Calculated properties

## tungsten (Im3̄m), Nb substituting for W at the (112) coherent twin boundary
r2SCAN results
remark: not checked against measurements
E_seg at the site nearest the fault plane, negative for binding: 0.005 eV

## Al₂O₃ with an amorphous structure, reaction Al-O + NH3 → Al-NH2 + H-O of one molecule with one Al-O bond, scissile bond of 1.75 Å chosen to give a low-energy product, attacked Al center 4-fold coordinated by O, departing O 2-fold by Al with a bond angle of 141°
rev-vdW-DF2 on r²SCAN+rVV10 geometries results
remark: the same calculation in r2SCAN+rVV10 missed its lab check on reaction energies; a learned potential made the glass; other bonds change too; the search is unsure in glasses with a metal; the molecule splits at another bond first; the attacked bond doesn't fully break
energy of reaction from the separated gas molecule and glass, negative when energetically favored: 0.27 eV

## reaction Me-amd* → CH3CNCH3* + CH3N* on Ru/Si-terminated CsCl-type RuSi(110), Me-amd: N,N'-dimethylacetamidinate
harmonic transition-state theory on r²SCAN+rVV10//rev-vdW-DF2 results
remark: the same calculation in rev-vdW-DF2 missed its lab check on barriers
log10 kf(200 °C) in s⁻¹: -0.4
log10 kf(300 °C) in s⁻¹: 1.8
log10 kf(400 °C) in s⁻¹: 3.4
log10 of the reverse rate coefficient in s⁻¹ per surface site at 300 °C, for unit coverages of the reacting species: 0.6

## gaseous SiH(OEt)2, name: diethoxohydridosilicon
PBE0-D3(BJ)//ωB97X-D3(BJ) results
remark: not checked against measurements
IP_vert: 7.56 eV
ionization energy (adiabatic): 6.24 eV
EA_v: 0.32 eV
EA (adiabatic): 1.20 eV
vertical electron detachment energy of the anion: 1.92 eV

## slab model of the monoclinic Hf₀.₅Zr₀.₅O₂ (011) surface (P21/c, free-standing, 8 cation layers), Hf and Zr alternating plane by plane, 1 surface O swapped for 2 F apiece on each side of a cell of area 38 Å²
r²SCAN+rVV10 results
remark: not checked against measurements
average bond length in cation layer 1 from the surface with the higher vacuum level: 2.078 Å
average bond length in cation layer 2 from the surface with the higher vacuum level: 2.130 Å
average bond length in cation layer 3 from the surface with the higher vacuum level: 2.131 Å
average bond length in cation layer 4 from the surface with the higher vacuum level: 2.131 Å
average bond length in cation layer 5 from the surface with the higher vacuum level: 2.132 Å
average bond length in cation layer 6 from the surface with the higher vacuum level: 2.130 Å

## amorphous indium zinc oxide with an atomic In:Zn ratio of 1:3, Zn atom (bonded to 4 O; 2.68 Å from the defect) (the higher in coupling of 2 such) at interstitial H (charge +1; as a hydroxyl; nearest metals Zn at 2.5 Å, Zn at 2.5 Å, Zn at 2.5 Å, Zn at 2.6 Å and Zn at 2.7 Å)
LAK on r²SCAN geometries results
remark: such values missed their lab check; a learned potential made the glass
zinc-67 quadrupolar coupling C_Q: 20.3 MHz

## an extra Ga atom in amorphous SiBCN with 8% H, charge 0, mean over cells' lowest sites
r²SCAN+rVV10 on r²SCAN geometries results
remark: not checked against measurements; the glass is a bond-switching model; the guest binds to a flaw of the glass in some cells; the glass settled further in some cells
incorporation energy with respect to bulk Ga: 0.16 eV
solution energy relative to a free Ga atom: -2.87 eV

## HF-adsorbed anatase TiO₂(101) (1.7 HF/nm², initially bare), cell area 1.16 nm²
r²SCAN+rVV10 results
remark: from a provisional projection
mean F-Ti ICOHP for added F bonded to 1 Ti: -5.82 eV
ICOBI bond index of the F–Ti bonds, averaged over added F with Ti coordination number 1: 0.85

## bare Mo(110), reaction Zr(NMe2)4 → Zr(NMe2)3* + NMe2* (Zr(NMe2)4 = tetrakis(dimethylamido)zirconium), 1.12 nm² cell, gas at 10 Pa
transition-state theory on optB88-vdW//r²SCAN+rVV10 results
remark: r2SCAN+rVV10 missed its lab check on sticking probabilities; a higher saddle may lie on the way; crowded by its periodic images
log10(k/s⁻¹) from the adsorbed state at 250 °C: 8.9

## hydroxylated (1̄11) face of monoclinic-phase HfO₂ bearing 2.3 terminal and 2.3 bridging OH groups per square nanometer, Si atom (bonded to 3 H and N, and to O of the surface) of intact adsorbed SiH3(NiPr2), surface coverage 0.76 nm⁻²
PBEsol ΔSCF on r²SCAN+rVV10 geometries results
remark: its lab check passed, but had no case like this
binding energy Eb of the silicon 2p3/2 level with respect to the vacuum level of the surface without adsorbates (calibrated to one measured line): 105.78 eV

## an isolated pair of neutral Pd and W atoms, lowest electronic state found, head-on collision, by centre-of-mass energy
scalar-relativistic CCSD(T) results
remark: not checked against measurements; lacks spin-orbit coupling, which matters here
r_min at 1 eV: 1.857 Å
r_min at 3 eV: 1.765 Å
r_min at 10 eV: 1.610 Å
r_min at 30 eV: 1.413 Å
r_min at 100 eV: 1.174 Å

## otherwise hydrogen-covered silicon (110) face, band of the bend of SiH bonded to three Si (2 modes per cell) at the reacting site before the step SiH2Cl* → SiH* + HCl(g) (at two bonded surface atoms (Ge-SiH2Cl and Ge-H)), simulation cell of 1.3 nm²
PBEsol results
remark: not checked against measurements
IIR per cell (E ⊥ surface): 1.3 km/mol